Calculated properties

Rh(CH2CHCH2)2(CH2CHCH)(ads) on RhAl(110) with Al/Rh termination; r2SCAN+rVV10//rev-vdW-DF2 (remark: the same calculation in rev-vdW-DF2 missed its lab check); formation energy (against Rh(s), CH4(g) and H2(g)): 9.23 eV
SiH3 adsorbed on Ru(0001) precovered with 2.5 acac per nm², 1.59 nm² cell, acac: acetylacetonate; RPBE//rev-vdW-DF2 (remark: the same calculation in rev-vdW-DF2 missed its lab check on clean surfaces); formation energy (against SiH4(g) and H2(g)): -1.36 eV
Al(N(CH3)2)3F adsorbed on the Al-terminated Al3Ta(110) surface; rev-vdW-DF2 (remark: this method missed its lab check); formation energy (against Al(s), CH4(g), NH3(g), HF(g) and H2(g)): 0.43 eV
Ni(CH3N(CH3)CH2CHN(CH3)CH3) adsorbed on Ni-terminated δ-Ni2Si(100) (axes b < a < c); optB88-vdW//rev-vdW-DF2 (remark: the same calculation in rev-vdW-DF2 missed its lab check); formation energy (against Ni(s), CH4(g), NH3(g) and H2(g)): 3.79 eV